Calculated properties

Task: estimate the HSE06 result for a (0001) slab of GaN₅Sr₆ in P6₃/mcm (a half layer of Sr termination above GaN₃, from the bulk band edges) (remark: The ionisation energy lies outside the usual range, so it may be wrong).
Answer: electron affinity (EA) 0.38 eV

Q: What does HSE06 give for a (110) slab of C₉H₇BrCuN₃O₂ in P1̄ (CuH termination above H, from the bulk band edges)?
A: The electron affinity (EA) is 3.17 eV.

Task: estimate the HSE06 result for a (010) slab of orthorhombic antiperovskite OSiSr₃ (a half layer of Sr termination above SrSi, from the bulk band edges).
Answer: electron affinity (EA) 1.55 eV

Task: estimate the r2SCAN result for a (010) slab of Ag₂S in Cmcm (S termination above Ag, from the bulk band edges).
Answer: electron affinity (EA) 4.62 eV
When Ag2S (P21/c) is measured, the electron affinity is 3.66 eV.